r²SCAN run on tetragonal PdPt₁₅Cu₄ [P4/mmm, tetragonal] finished: real part of the dielectric function at 633 nm = -20, optical dielectric constant (imaginary part, 633 nm) = 22
r²SCAN run on rhombohedral Bi₃CmRu₄O₁₄ [R3̄m, rhombohedral] finished: net magnetic moment = 6.63 μB per formula unit, spontaneous magnetization = 0.28 T, spin polarisation P(E_F) = 24 %